DFT results

At the transition-state theory on r2SCAN+rVV10 level, the reaction MoCl5 → MoCl4* + Cl* at a full inhibitor layer of ethanol (bound by EtOH → C2H5O* + ½ H2; 4.2 per nm²) on clean (111) surface of platinum (cell footprint 1.67 nm², gas pressure set to 10 Pa) (remark: not checked against measurements; from a constrained structure, not a true saddle; the reference layer relaxed to a lower form; with estimated vibrations) shows a log₁₀ of the Arrhenius prefactor for the surface reaction starting from the adsorbed state, in s⁻¹, at 400 °C of 13.2 and a log k (base 10, k in s⁻¹) for the surface reaction from the adsorbed state at 400 °C of 9.4.
At the r2SCAN+rVV10 level, HfCl4 adsorbed on a full inhibitor layer of pivalic acid (bound by tBuCOOH + NH2* → C5H9O2* + NH3; 3.4 per nm²), less one molecule per cell, on a-Si3N4 with 4.3 NH2/nm² and 4.3 NH/nm² (supercell area of 1.16 nm²) (remark: one patch of a glass that a learned potential made; the slab has a lower form) shows a shortest Cl–H distance between the molecule and the surface (Cl in the molecule, H in the surface) of 2.34 angstrom, a shortest Hf–N distance between the molecule and the surface (Hf in the molecule, N in the surface) of 2.60 angstrom, a nearest-neighbor distance from the molecule's Hf to inhibitor O of 2.09 angstrom, a vertical position of the precursor's Hf atom relative to the topmost non-hydrogen atom of the unperturbed layer, positive above of -2.5 angstrom and a Bader charge of the adsorbate of -0.10 e.
At the r2SCAN meta-GGA level, polar o-HfO2 co-doped on the cation sublattice with La (12.5%) and W (6.25%) (zero stress, single Hf26La4W2O64 SQS, single domain, axis 1 ∥ long axis, axis 3 ∥ P (fluorite reference)) (remark: not checked against measurements) shows a second-order elastic constant C44 of 75 GPa, a second-order elastic constant C55 of 57 GPa and a second-order elastic constant C66 of 92 GPa.
According to ωB97X-D3(BJ), gaseous aniline has a sum of Hirshfeld atomic charges in the NH2 group of 0.04 e, a net Hirshfeld charge on the carbon atom carrying no hydrogen atoms of 0.03 e, a lowest net Hirshfeld charge on any CH fragment of -0.03 e and a maximum Hirshfeld partial charge among the CH groups of 0.00 e.
At the LDA on r2SCAN+rVV10 geometries level, the 180° domain wall on (10-10) in wurtzite Ga0.565Sc0.435N (the zigzag inversion boundary IDB*, one random arrangement of 216 sites) (remark: not checked against measurements) shows a domain-wall energy of 203 mJ/m² and an average activation energy per unit wall area for moving a flat domain wall by one step of 238 mJ/m².
At the harmonic transition-state theory on RPBE//rev-vdW-DF2 level, cyclo[C(CCH)CCHCHCH]* + * → cyclo[C(CCH)CCCHCH]* + H* over Ir(211) shows a log10(k1/s⁻¹), forward step, T = 200 °C of 6.2, a log10(k1/s⁻¹), forward step, T = 300 °C of 7.6, a log10(k1/s⁻¹), forward step, T = 400 °C of 8.6 and a log10 of the backward rate constant in site⁻¹ s⁻¹ at 300 °C and unit coverages of 5.2.
According to binary-encounter-Bethe (BEB) theory on Hartree-Fock orbitals with an ωB97M-V threshold, gaseous GaCl2(PH3) (name: dichloro(phosphine)gallium) (remark: not checked against measurements) has an electron-impact ionization rate constant (Maxwellian EEDF, Te = 2 eV) of 4.8e-16 m³/s, an electron-impact ionization rate constant (Maxwellian EEDF, Te = 3 eV) of 3.5e-15 m³/s, an electron-impact ionization rate constant (Maxwellian EEDF, Te = 5 eV) of 2.1e-14 m³/s and an electron-impact ionization rate constant (Maxwellian EEDF, Te = 10 eV) of 1e-13 m³/s.
According to rev-vdW-DF2, CH3CC adsorbed on Ru(0001) precovered with 2.0 CN per nm² (1.02 nm² cell) has a closest C(ads)–Ru(surf) contact of 1.97 angstrom, a maximum C-C bond length within the adsorbate of 1.50 angstrom and a C–H bond distance in the adsorbate of 1.10 angstrom.